First-principles data

r2SCAN shifted to the HSE06 gap run on CsKCN2 [Cm] finished: refractive index nb at 589 nm = 1.62, n (λ = 589 nm, E at 26° to a) = 1.63, n(589 nm) at 43° from c = 2.03
r²SCAN run on Mo3N2 [R-3c] finished: interband imaginary permittivity ε″ at 3 eV = 18, interband imaginary permittivity ε″ at 5 eV = 9.9
r²SCAN run on Lu2Co3Si5 [C2/c] finished: total magnetic moment per atom = 0.06 μB/atom
HSE06 run on triclinic potassium manganese tin chloride (K₂MnSnCl₆) [P1̄] finished: theoretical bandgap energy = 3.73 eV